We ran PBEsol on Sn_2 cluster on TiN(111) with O at 100% of the next-layer N sites (most favorable adsorption geometry found, cluster unreacted with the surface) (remark: the same calculation in r2SCAN+rVV10 missed its lab check; an idealized termination) and found that its energy gain per atom on clustering of isolated adatoms (positive if clustering is favourable) is -0.36 eV and its detachment energy of one atom to an isolated adatom is -0.73 eV.
When an O atom (neighbours Ga at 1.83 Å (which has 4 O), Ga at 1.95 Å (5 O), In at 2.07 Å (4 O); 2.74 Å from the defect) at an O vacancy (charge +2; the missing O was bonded to 1 In and 2 Ga; nearest metals Ga at 2.2 Å, Ga at 2.4 Å, Ga at 2.8 Å, Ga at 2.8 Å and In at 2.9 Å) in amorphous In-Ga oxide (In:Ga = 1:5) is calculated with HSE06 ΔSCF on r²SCAN geometries (remark: not checked against measurements; a learned potential made the glass; without the cell's charged background, about 0.2 eV higher per unit of positive charge), the E_B(O 1s) − ⟨E_B(O 1s, defect-free film)⟩ is 0.45 eV.
We ran B3LYP-D4/C-PCM on the intermediate in the aqueous cleavage of the Si-O bond of Si(CH3)2(OH)-OSi(OH)3 (a cluster model of a low-k organosilicate) by F⁻ with NH4⁺ (3 further explicit waters, etchant at 1 mol/L, its parts already together, associative path; at this point: adduct) and found that its Si–O(leaving group) distance is 1.856 Å, its interatomic distance between Si and F in the new bond is 1.792 Å and its angle between the newly formed bond and the leaving-group bond is 172 deg.
When a single Co adatom on two layers of pseudomorphic Ru on Pt(111) is calculated with transition-state theory on r²SCAN+rVV10 (remark: not checked against measurements; the added element's arrangement is assumed), the adatom hop rate per path along the easy diffusion direction at 25 °C is 1.2e+08 s⁻¹, the adatom hop rate per path along the easy diffusion direction at 100 °C is 9.8e+08 s⁻¹, the adatom hop rate per path along the easy diffusion direction at 250 °C is 1e+10 s⁻¹ and the adatom hop rate per path along the easy diffusion direction at 400 °C is 3.8e+10 s⁻¹.
We ran ωB97M-V//ωB97X-D3(BJ) on the reactant complex of the gas-phase oxygen transfer IrCl3 + N2O → IrOCl3 + N2 (2S+1 = 3) (remark: not checked against measurements; strong spin-orbit coupling is left out) and found that its H(298 K) − ΣH(free reactants, 298 K) is -45.6 kJ/mol.
When a Zn atom (bonded to 4 O at 1.88 to 2.11 Å) in a-InZnO (In:Zn = 1:5) (quenched structure 6, no defects) is calculated with HSE06 on r²SCAN geometries (remark: such values missed their lab check; a learned potential made the glass), the ⁶⁷Zn NQCC (C_Q) is -24.4 MHz.
We ran RPBE//r²SCAN+rVV10 on the ligand transfer F* + BCl3 → Cl* + BFCl2, which hands Cl to a top In atom (originally bonded to 6 F) on InF3(01-12) (1.17 nm² cell) (remark: r2SCAN+rVV10 missed its lab check on barriers; a lower path may exist; a more strongly bound state lies off this path; the saddle may be that of another motion) and found that its overall energy barrier, desorption included (largest energy rise from any state to any later state) is 0.36 eV.
When a polar Pca2_1 HfO2(001) slab between the Zr faces of two ZrN(111) electrodes shorted together (single-domain slab with 8 cation planes, rock-salt-structured ZrN strained to match it, abrupt contacts, P = 0 for cubic fluorite) is calculated with RPBE on r²SCAN+rVV10 geometries (remark: the same calculation in r2SCAN+rVV10 missed its lab check; the electrode is strained by up to 6.9%; includes any change in the interface's bonding), the n-type SBH difference between polarization states (away from minus toward the electrode) is 0.43 eV.
We ran r2SCAN on an O atom (bonded to 3 In; 3.86 Å from the defect) at an O vacancy holding two H (charge 0; as two H on metals; the missing O was bonded to 1 In and 2 Ga; nearest metals Ga at 2.0 Å, In at 2.1 Å, Ga at 2.5 Å, In at 3.0 Å and Ga at 3.4 Å) in amorphous oxide with a metal composition of In:Ga:Zn = 2:3:1 (remark: not checked against measurements; a learned potential made the glass; with the core hole its sign may differ) and found that its O 1s binding energy shift in the initial-state approximation, relative to the O mean in the pristine film is -0.39 eV and its O 1s BE shift (initial state only, same atom, defective minus pristine) is 0.02 eV.
We ran HSE06 on an O substitutional on F (O_F) in cubic calcium difluoride (CaF2) in Fm-3m (total spin moment of 0 μB in the +1 charge state and 1 μB in the 0 charge state) (remark: a lower electronic state was found; one vibration describes it poorly; such values missed their lab check) and found that its electron–phonon coupling strength (Huang–Rhys factor) in charge state +1, from the geometry of charge state 0 is 47, its effective harmonic phonon energy of the q = +1 potential energy curve in the +1/0 configuration coordinate diagram is 73 meV, its electron–phonon coupling strength (Huang–Rhys factor) in charge state 0, from the geometry of charge state +1 is 180 and its effective harmonic phonon energy of the q = 0 potential energy curve in the +1/0 configuration coordinate diagram is 30 meV.
When the band of the Si-Si stretch of SiH bonded to two Cl and Si (mixed with the symmetric Si-Cl stretch of Cl bonded to Si; motion of the slab's own bonds; one mode per cell) at the reacting site after the step SiH2Cl2(g) → SiHCl2* + H* (at two neighbouring top atoms (bare Si and bare Si)) on Si(111) covered with hydrogen except at the reacting site (cell area 1.2 nm²) is calculated with r²SCAN+rVV10 (remark: the product may have lower forms), the mean bond length ⟨r⟩ of the stretching bonds is 2.338 Å and the Cartesian force constant of the bonded pair projected onto the bond axis is 9.1 eV/Å².
When Cr on Si's site in Si2N2O in Cmc21 (charge -1, spin 3/2, about C1 symmetry, nucleus: Si with 1 O at 1.63 Å and 3 N at 1.68 to 1.73 Å, 3.08 Å from the atom with the most spin) is calculated with HSE06, the Voronoi spin population of the atom is 0.007 electrons, the site-projected net spin of s character (PAW sphere) is 0.002 electrons, the N_p↑ − N_p↓ in the atom's PAW sphere is 0.003 electrons and the atomic d spin population ρ_d (PAW sphere) is 0.001 electrons.